Te3Se (space group Im-3m) by PET-OMAD-S (machine-learned potential) => shear modulus (Hill average) 9.45 GPa, Young's modulus (Hill average) 26.83 GPa